Calculated properties

ZrCdO2Br2 (space group #99), at 4 GPa | r2SCAN+rVV10 | calculated E_gap: 1.97 eV
Al3PtRu4Ti2 (space group #160), uniaxial [0001] strain of +3% | DFT-r2SCAN | average lateral strain: -0.802 %